Computed values

Compound & Space group & Case & Theory & Result \\
\hline
Ba2MnTe6 & Amm2 & wavelength: 633, thickness: 10 & r2SCAN+rVV10 & smallest principal plasma frequency ħω_p 0.04 eV; median-to-maximum ratio of the plasma frequencies along the three principal axes 0.99; R(633 nm) 64 %; Q_LSP (−ε′/ε″) at 633 nm 1.43; CIE 1976 lightness (L*) 76; a* (+ red, − green) 8 \\
GeI2Lu2 & R-3m & temperature: 900, bands: hse06, carriers: electrons, doping: 19 & AMSET without the carriers' screening of phonons (r2SCAN's bands fitted to HSE06's, with spin-orbit coupling) & μ_e (AMSET, 900 K) 20 cm² V⁻¹ s⁻¹; AMSET electron mobility along the second-best axis at 900 K 30 cm² V⁻¹ s⁻¹; ratio of POP to total scattering rate for electrons in the pristine crystal at T = 900 K 95 %; intrinsic electron–polar-phonon scattering rate at 900 K 211.8 per ps; electron drift mobility μ computed using AMSET at a carrier density of 10¹⁹ cm⁻³ and 900 K 19 cm² V⁻¹ s⁻¹; AMSET n-type conductivity at 900 K for n = 10¹⁹ cm⁻³ 49 S/cm \\
NaNb2RbSe4 & P6_3/mmc & - & r2SCAN+rVV10 & ΔE_f -1.2 eV/atom \\
BBiCd2F4 & C2 & wavelength: 580, thickness: 600, diameter: 10, bias: 0.5, gap: HSE06, bands: semilocal & a photodiode's simulation (drift-diffusion, with HSE06's gap and AMSET on r2SCAN's bands) & quantum efficiency at a wavelength of 580 nm 100 % \\